Calculated properties

## Si3N4 on the polar faces of GaN, N atom (bonded to 1 H at 1.01 Å and 2 Si at 1.68 to 1.72 Å; 1.5 Å from the defect's centre; 4.8 Å into the amorphous Si3N4 from the interface at the Ga face (0001) of GaN) at an N vacancy (charge +3; 3.7 Å into the amorphous Si3N4 from the interface at the Ga face (0001) of GaN) in a stack
HSE results
remark: one small model of the interface; includes a wider rearrangement of the stack; a bond of the stack has broken; a lower structure may be missing
IAO partial charge on N in the ground state: -1.01 e